Calculated properties

compound & symmetry & functional & result \\
\hline
trigonal TaNb4V & P-3m1, #164 & DFT (r2SCAN) & unscreened intraband plasma energy 5.15 eV; smallest eigenvalue of the unscreened plasma frequency tensor 4.82 eV; lowest plasmon excitation energy 10.50 eV; plasmonic quality factor −ε1/ε2 at 633 nm 0.29; percentage of solar radiation absorbed by an opaque slab 32 %; fraction of daylight transmitted by a 10-nm-thick film 21 % \\
monoclinic NbO2 & P2/c, #13 & DFT (r2SCAN) & unscreened intraband plasma energy 1.55 eV; smallest eigenvalue of the unscreened plasma frequency tensor 1.28 eV; lowest plasmon excitation energy 3.40 eV; width Δ(ħω) of the transparency band above the plasmon 0.00 eV; plasmonic quality factor −ε1/ε2 at 633 nm 0.20; percentage of solar radiation absorbed by an opaque slab 60 % \\